DFT results

RuNiGaAl (Pmmm) was studied in DFT-r2SCAN, where its volume per atom equals 12.6 Å³/atom.
Mg₃Pd₄In₂ (P3̄m1, no. 164) was studied in DFT-PBEsol, where its bulk modulus K equals 108 GPa.
Within TPSSh, Ga₄Al₂PSb₅ (P3m1, no. 156) is found to have a computed E_gap of 0.48 eV.
Within DFT (LDA), YAgPb2S4 (P2/m) (remark: without LO-TO splitting) is found to have a highest phonon wavenumber at q = 0 (without LO–TO splitting) of 289 cm-1.
MgB₂SiO₆ (R3̄, no. 148) was studied in DFT-PBEsol, where its bulk modulus K equals 172 GPa.
Within DFT-HSE06, Ca₂NiCu (Amm2, no. 38) is found to have a volume per atom of 23.1 Å³/atom.
Within AM05, Cs₂H₂FCl₃ (Fmm2, no. 42) (+2.4% uniaxial strain along [100], other dimensions held) is found to have an E(ε) − E(0) of 0.641 meV atom⁻¹ and a longitudinal stress in uniaxial tension (+) or compression (−) of 0.387 GPa.
Ti₃Se (Cmcm, no. 63) was studied in DFT-HSE06, where its computed E_gap equals 0.00 eV.